Computed values

At the r2SCAN level, Cl at the Σ7 (321)[-111] symmetric tilt grain boundary in fcc Ir (most stable site, one solute atom per 0.83 nm²) shows a minimum Cl-Ir distance from the solute of 2.33 Å, a net atomic charge of the Cl solute (Bader) of -0.33 e and a volume of the Voronoi polyhedron around the Cl solute of 16.3 Å3. According to r2SCAN+rVV10, vacancy-compensated In-doped ZrO$_{2}$ in the antipolar Pbca structure, 12.5% In on cation sites, 3.12% V_O on O sites (cell and ions relaxed to zero stress, single Zr$_{28}$In$_{4}$O$_{62}$ SQS cell) (remark: not checked against measurements) has a pseudocubic short-axis length of 5.057 Å, a second-longest pseudocubic lattice parameter of 5.110 Å and a longest pseudocubic lattice parameter of 5.256 Å. According to r2SCAN ΔSCF on r2SCAN+rVV10 geometries, a C atom (bonded to 2 H and 2 C; one of 2 alike) of intact adsorbed (benzene)(1,3-cyclohexadiene)ruthenium on Ru(0001)-p(2×2)-O (θ = 1/4, hcp sites) (adsorbate coverage of 0.99 per nm²) (remark: not checked against measurements; the hole is probably overscreened in this small cell) has a core-level C 1s binding-energy shift (relative to C bonded to 2 H and 2 C in gaseous Ru(C6H6)(chd), after adding the adsorbate-free surface's work function) of -0.23 eV and a final-state (screening) part of the C 1s shift (relative to C bonded to 2 H and 2 C in gaseous Ru(C6H6)(chd), after adding the adsorbate-free surface's work function) of -1.48 eV. At the ωB97M-V/SMD//B3LYP-D4 with 12 explicit outer waters level, the aqueous equilibrium [TeO(OH)5]⁻ + C6H6O2 ⇌ [TeO(C6H4O2)(OH)3]⁻ + 2 H2O (ligand, in any protonation state: catecholate) (remark: not checked against measurements, and ωB97M-V/SMD's mean absolute error on binding constants is 1.8 log units) shows a log K$_{eq}$ at 25 °C of 3.6 and a standard Gibbs free energy change for the reaction at 25 °C of -20.6 kJ/mol. According to B3LYP-D4/C-PCM with no outer waters, aqueous-phase [WOF(OH)$_{2}$(H$_{2}$O)$_{2}$] (distorted octahedron, spin multiplicity 2) has an O–H bond length for the most positively charged H of 0.974 Å, an E$_{ZPE}$ of 212.1 kJ/mol and a CN_W of 6. According to CCSD(T)//ωB97X-D3(BJ), the reaction SbClBr$_{2}$(g) + e⁻ → SbBr$_{2}$(g) + Cl⁻(g) (remark: not checked against measurements) has a minimum energy thermochemically required for the reaction at 0 K of -0.25 eV. At the RPBE on r2SCAN geometries level, Na on W's site in WSi2 (I4/mmm) (rich limits set by the pure elements or spontaneous vacancies, ignoring other compounds) (remark: not checked against measurements; may not be converged with the cell's size) shows a solution energy of Na under W-rich conditions, relative to bulk Na of 4.12 eV and a solution energy of Na under Si-rich conditions, relative to bulk Na of 3.21 eV. At the r2SCAN + SOC + a Boltzmann size-effect model level, half-Heusler MgAuSn (monocrystalline, zero surface specularity, mean over crystallographic orientations) (remark: not checked against measurements; its bulk resistivity comes from a calculation that missed its lab check) shows an electrical resistivity at T = 295 K for a square cross-section interconnect line with 5 nm width of 33.2 μΩ cm, an electrical resistivity at T = 295 K for a square cross-section interconnect line with 10 nm width of 20.8 μΩ cm, an electrical resistivity at T = 295 K for a square cross-section interconnect line with 20 nm width of 14.5 μΩ cm and an electrical resistivity at T = 295 K for a square cross-section interconnect line with 50 nm width of 10.7 μΩ cm. According to RPBE ΔSCF on r2SCAN+rVV10 geometries, a Hf atom (bonded to 4 F, and to W of the surface) of intact adsorbed HfF4 on bare W(110) surface (adsorbate coverage of 0.88 per nm²) (remark: its lab check passed, but had no case like this; its calibration, in a metal, may not carry over; less sure for a transition metal in a compound) has a Hf 4f7/2 binding energy (referenced to the Fermi level, calibrated to one measured line) of 15.59 eV. At the B3LYP-D4/C-PCM level, the first transition state in the aqueous cleavage of the In-O bond of In(OH)2(H2O)-OZn(OH)(H2O)2 (a cluster model of an oxide of In, Ga, Zn or Sn, such as IGZO or ITO) by oxalic acid (3 further explicit waters, etchant at 1 mol/L, a path on which the metal first binds the new group; at this point: In-O forms) shows a r(In–O_leaving) of 2.143 Å, an imaginary frequency (absolute value) of 80 cm-1, an In···O distance for the bond being formed of 3.059 Å and an angle between the forming bond and the leaving-group bond of 81 °. At the r2SCAN level, Al substituting for Co at the Σ3 (112)[1-10] symmetric tilt grain boundary in fluorite CoSi2 (0.96 at/nm² of solute) shows a minimum Al–Co separation of 2.32 Å, a minimum Al–Si separation of 2.47 Å, a Bader partial charge on the Al solute of 1.94 e and a dilation normal to the GB plane relative to the clean GB of 0.06 Å. At the r2SCAN-D4/SMD//B3LYP-D4 level, the aqueous cleavage of the Sb-O bond of Sb(OH)2-OSb(OH)2 (a cluster model of the native oxide of a III-V compound of Sb) by F⁻ (3 additional explicit water molecules, 1 M etchant, associative mechanism) (remark: this method missed its lab check; no saddle was found, so a constrained structure stands in for it; in ωB97M-V/SMD it lies below a neighboring minimum, so is no barrier from that side) shows a fourth transition-state free energy with respect to infinitely separated reactants (antimony–oxygen bond cleavage, 25 °C) of 41.4 kJ/mol. At the RPBE//r2SCAN+rVV10 level, the reaction C5HF6O2* + H2O → Hhfac + OH* at a full inhibitor layer of hexafluoroacetylacetone (enol) (bound by Hhfac → C5HO2F6* + ½ H2; 2.7 per nm²) on bare Cu(111) (1.48 nm² cell) (remark: r2SCAN+rVV10 missed its lab check on layers' densities and losses; includes a rearrangement of the surface) shows a surface reaction barrier starting from the adsorbed state of 1.52 eV. At the RPBE//r2SCAN+rVV10 level, the etch step (*N)3Si(NH2) + HF(g) + NH3(g) → (*N)2SiF(NH2) + *NH + NH3(g) (HF breaking the Si-N back bond, with NH3 as the proton's relay) on amorphous Si3N4 with 4.3 NH2 and 4.3 NH per nm² (at the Si that starts bonded to N at 1.72, N at 1.75, N at 1.77 and N at 1.77 Å, whose 1.77 Å bond breaks, 1.16 nm² cell) (remark: not checked against measurements; its edge-sharing tetrahedra may be unusually reactive; one patch of a glass that a learned potential made; one site of one small amorphous model; the surface is metastable, as it has a lower form) shows a relative energy of the separated products (separated reactants = 0) of -0.61 eV, an energy of the adsorbed products relative to the separated reactants of -0.65 eV and an E$_{des}$ of the gaseous product of 0.04 eV. At the ωB97X-D3(BJ) level, gaseous NI2⁻ (triplet, in loosely held pieces, anion of: nitrogen diiodide) shows a smallest N–I separation of 1.979 Å and an iodine–nitrogen–iodine angle of 0 °. At the rev-vdW-DF2 with HSE06 band edges level, a substitutional antimony impurity at the tin site in ordered inverse spinel Zn$_{2}$SnO$_{4}$ (P4$_{1}$22, no. 91) (using elemental reference phases for the atomic chemical potentials) (remark: not checked against measurements) shows a defect formation enthalpy with the Fermi energy at midgap of -0.02 eV and a ground-state defect charge for E$_{F}$ − E$_{V}$ = E$_{g}$/2 of 1 e. According to CCSD(T)//ωB97X-D3(BJ), the protonolysis reaction Ni(CH$_{2}$CHCH$_{2}$)$_{2}$(g) + HCl(g) → Ni(CH$_{2}$CHCH$_{2}$)Cl(g) + CH$_{3}$CHCH$_{2}$(g) (remark: the same calculation in ωB97M-V missed its lab check on activation energies; a large T1 diagnostic; its basis overbinds saddles with such heavy atoms, so the barrier is probably too low) has a Δ‡H at 298 K (singlet PES, referenced to separated reactants) of 33.4 kJ/mol. According to r2SCAN-D4//PBE0-D3(BJ), the gas-phase reaction SbEt3 + HF → SbEt2F + C2H6 (remark: not checked against measurements) has a reaction enthalpy ΔH$_{r}$ at T = 298 K of -89.8 kJ/mol. At the transition-state theory on ωB97M-V//r2SCAN+rVV10 level, MoO2Cl2 adsorbed on a full inhibitor layer of trimethoxy(propyl)silane (bound by Si(nPr)(OMe)3 + H* → SiC5H13O2* + CH4O; 2.5 per nm²), less one molecule per cell, on amorphous HfO2 with 6.7 OH per nm² (1.19 nm² cell, gas at 10 Pa) (remark: not checked against measurements; one patch of a glass that a learned potential made; with estimated vibrations) shows a log10(equilibrium coverage) of the molecularly adsorbed species at 400 °C, as a fraction of sites and with reactions neglected of -1.6. According to PBEsol, a supported W_5 cluster on bare α-MoO$_{3}$(010) (adsorbed without reacting with the surface) (remark: the same calculation in r2SCAN+rVV10 missed its lab check; may include a change of the surface itself; an atom lies within the surface; a much lower form may have been missed; rests on an intact structure that is metastable against reacting with the surface) has an energy of the heaped or upright form less the flat-lying form of -2.04 eV. At the PBE0-D3(BJ)/SMD//B3LYP-D4 level, the aqueous cleavage of the Si-N bond of SiF3-N(SiH3)2 (a cluster model of silicon nitride) by water (helped by H2PO4⁻) (3 further explicit waters, etchant at 1 mol/L, associative path) (remark: this method missed its lab check; the change with temperature is unreliable; another path, with a much lower barrier, may be taken instead; ωB97M-V's Si-N barriers are far below those from measured etch rates) shows a log₁₀(k$_{TST}$/s⁻¹) per bond (80 °C, [etchant] = 1 M) of 5.4 and a log₁₀(k$_{TST}$/s⁻¹) per bond (160 °C, [etchant] = 1 M) of 5.0. At the harmonic transition-state theory on r2SCAN+rVV10//rev-vdW-DF2 level, H$_{2}$O(ad) + O(ad) → 2 OH(ad) on (111)-oriented Ni (remark: the same calculation in rev-vdW-DF2 missed its lab check on barriers; a lower minimum lies just before the saddle) shows a log10(k$_{f}$/s⁻¹) at 200 °C, per site at unit coverages of 11.0, a log10(k$_{f}$/s⁻¹) at 300 °C, per site at unit coverages of 11.1 and a log10(k$_{f}$/s⁻¹) at 400 °C, per site at unit coverages of 11.2. At the r2SCAN on r2SCAN+rVV10 geometries level, a surface Ti atom (bonded to 5 N, and to N of the adsorbate; level with the adsorbate-free surface's top heavy atom; one of 2 alike) beside intact adsorbed Zr(NMe2)4 on clean TiN(100) slab (adsorbate coverage of 0.86 per nm²) shows a ground-state q$_{Bader}$(Ti) of 1.86 e, a Bader charge on core-ionised Ti, counting the hole's positive charge of 1.48 e and a spread of the Ti 2p3/2 initial-state shifts across like atoms (highest minus lowest) of 0.05 eV. According to HSE06, N on O's site next to a vacancy of O in alpha-Al2O3 (R-3c) (charge 0, spin 1/2, about C1 symmetry, nucleus: N with 4 Al at 1.83 to 1.88 Å, part of the defect, 4.12 Å from the atom with the most spin) has a ¹⁴N principal hyperfine coupling constant (smallest in magnitude) of 9.17 MHz, an intermediate-magnitude principal value of the ¹⁴N hyperfine tensor of 9.19 MHz, a largest-magnitude principal value of the ¹⁴N hyperfine tensor of 18.7 MHz and a core-polarization correction to the ¹⁴N Fermi-contact hyperfine coupling of -2.83 MHz.